According to ωB97X-D3(BJ), an intermediate of the gas-phase ligand exchange CoCp(CO)2 + AlH3 → CoH(CO)2 + AlH2Cp (singlet state, old and new bonds both present) has a Co-C distance (bond that the reaction breaks) of 2.22 Å, a Co-C Mayer bond order (bond that the reaction breaks) of 0.78, a Al-H distance (bond that the reaction breaks) of 1.73 Å, a Al-H Mayer bond order (bond that the reaction breaks) of 0.40, a Co-H distance (bond that the reaction forms) of 1.56 Å and a Co-H Mayer bond order (bond that the reaction forms) of 0.52.